Computed values

crystal	space group	case	method	remark	isotropic ¹⁴N hyperfine coupling a [MHz]	axial ¹⁴N hyperfine coupling b (A∥ = a + 2b) [MHz]
wurtzite AlN	P63mc	Ge on Al's site next to Zn on Al's site, charge -1, spin 1/2, about C1 symmetry, nucleus: N with 3 Al at 1.86 to 1.88 Å and 1 Ge at 1.99 Å, 1.99 Å from the atom with the most spin	r2SCAN on HSE06 geometries	this charge is never the stable one; in a test radical the isotropic part was over 25% off the all-electron value	77.5	6.44